We ran MS-B86bl on Pt3S4TeSe [Cm, no. 8] (remark: doubtful: it includes the strain energy of another functional's geometry) and found that its energy of mixing from Pt3S4Te2 and Pt3S4Se2 in the C2/m structure is 2.565 meV/atom.
We ran LDA on CoPt2Ni [P2/m] (-1.2% biaxial strain in the (001) plane) and found that its magnetic moment is 0.75 μB per atom.
We ran HSE06 on MgHf2C [R3m] and found that its calculated band gap is 0.00 eV.
When NiSn [Pmmn, no. 59] is calculated with HSE06 (remark: without LO-TO splitting), the highest zone-center phonon is 230 cm⁻¹.
We ran r2SCAN+D3(BJ) on ReMo2S5Te [Cm, no. 8] and found that its calculated band gap is 0.00 eV.
When YLiO2 [R-3m, no. 166] is calculated with DD-RSH-CAM, the onset of strong absorption (10 per μm) is 7.147 eV, the reflectance at 589 nm is 6.410 %, the refractive index at 589 nm is 1.678, the extinction coefficient at 589 nm is 0.000, the refractive index at 193 nm is 1.990 and the extinction coefficient at 193 nm is 0.002.
When Mg3Zn3S2Se4 [Cm, no. 8] (ε_[010] = +2%, uniaxial) is calculated with HSE06, the calculated smallest direct gap is 3.015 eV, the energy relative to the unstrained cell is 1.856 meV/atom and the uniaxial stress, positive in tension is 1.254 GPa.
When Cd2PbZnSTe3 [Amm2, no. 38] is calculated with PBEsol, the lowest optical phonon at the zone centre (negative if imaginary) is -33.82 cm⁻¹.
When MgZn3Se3Te [P3m1] is calculated with LDA, the calculated band gap is 0.41 eV.
When LaAg2Al2 [I4/mmm, no. 139] is calculated with r²SCAN, the lattice constant a is 4.533 Å, the lattice constant c is 10.47 Å, the density is 6.308 g/cm³, the mean distance to the nearest neighbour is 2.769 Å, the shortest distance from Al to its first shell of neighbours is 2.566 Å and the longest distance from Al to its first shell of neighbours is 2.630 Å.
We ran PBEsol on NbIrCoAl [F-43m, no. 216] and found that its elastic constant C12 is 196.9 GPa, its elastic constant C44 is 119.6 GPa, its largest spin moment on one atom is 1.503 μB, its Poisson's ratio (Hill average) is 0.339, its longitudinal speed of sound in a polycrystal is 5.560 km/s and its transverse speed of sound in a polycrystal is 2.743 km/s.
When SrBi2O6 [P-31m, no. 162] is calculated with HSE06, the calculated band gap is 2.92 eV. As measured, it has an optical gap of 1.93 eV (diffuse reflectance).
We ran HLE16 on FrRbAg2Te2 [P-3m1, no. 164] and found that its mean electronic relative permittivity is 4.679 and its long-wavelength refractive index (mean over directions) is 2.163.
When Y4AsBiSb2 [Cmmm, no. 65] (-2.4% equibiaxial strain in (001)) is calculated with OFR2, the volume is 27.1 Å³ per atom.
When Cs2MoOBr5 [I4mm] is calculated with PBEsol+SOC, the magnetic moment is 0.11 μB per atom.
When BaCa2PSb [P4mm, no. 99] is calculated with PBEsol (remark: without LO-TO splitting), the highest zone-center phonon is 324 cm⁻¹.
When LaCu2Zn2 [Fmmm, no. 69] is calculated with PET-OMat-S (machine-learned potential), the volume is 18.6 Å³ per atom.
When B7NAs6 [R3, no. 146] is calculated with r2SCAN+D3(BJ)-ATM, the formation energy is -0.08 eV per atom.
We ran LDA (VWN) on NaCl-type ZnSe and found that its density of states within about 0.2 eV of the Fermi level is 0.380 states/eV per atom and its mean Fermi velocity is 4.879 10⁵ m/s.
We ran v2-sregTM on AlAsO4 [Cmcm] and found that its electron effective mass is 0.39 electron masses.
We ran MS2 on BaMgSe2 [R3m, no. 160] and found that its formation energy is -1.65 eV per atom.
When SrMgPdSn2 [F222, no. 22] is calculated with PBEsol, the volume is 24.3 Å³ per atom.
When NiRhAl2 [R3m, no. 160] is calculated with PET-OMat-S (machine-learned potential), the shear modulus (Hill average) is 66.50 GPa, the Young's modulus (Hill average) is 171.6 GPa, the elastic constant C11 is 212.7 GPa, the elastic constant C12 is 95.51 GPa, the elastic constant C13 is 72.28 GPa and the elastic constant C33 is 336.3 GPa.
We ran HSE06 on Au2GeSe3 [Imm2, no. 44] and found that its density of states within about 0.2 eV of the Fermi level is 0.123 states/eV per atom.